Calculated properties

tetragonal ZrTi₂PdO (No. 140) was studied in r2SCAN meta-GGA, where its crystal density equals 6.98 g/cm^3, its E_compound − E_competing phases equals 15 meV per atom, its atomisation energy per atom equals 5.85 eV atom⁻¹ and its density of states at the Fermi level equals 0.59 per eV per atom.
Within r2SCAN+U, cubic CaVO₂ (No. 227) is found to have a net magnetic moment μ of 0.00 μB per atom.